Calculations on diffusion of titanium along the Σ3 (112)[11̄0] symmetrical tilt grain boundary in face-centered cubic aluminum with RPBE (remark: the same calculation in r2SCAN missed its lab check) yield a migration energy of the Ti–vacancy pair on Al sites along [11̄0] of 1.05 eV, a migration energy of the Ti–vacancy pair on Al sites along [111̄] of 1.41 eV, an Em(Ti_i) along [11̄0], interstitial or interstitialcy of 0.83 eV and an Em(Ti_i) along [111̄], interstitial or interstitialcy of 1.12 eV.